Calculated properties

Within r2SCAN with a full core hole, an O atom (of a hydroxyl; neighbours Zn at 1.91 Å (which has 3 O), Zn at 1.95 Å (4 O); H at 0.968 Å; 0.97 Å from the defect) at interstitial H (charge +1; as a hydroxyl; nearest metals Zn at 2.5 Å, Zn at 2.6 Å, Ga at 3.3 Å, Zn at 3.4 Å and In at 3.4 Å) in low-density amorphous InGaZnO4 (5.24 g/cm³) (remark: such values missed their lab check; a learned potential made the glass; includes a lasting rearrangement of the glass) is found to have an O K-edge absorption onset shift relative to the same atom without the defect of 2.11 eV and a ΔE_centroid (O K-edge XAS, relative to the same atom without the defect) of 1.00 eV.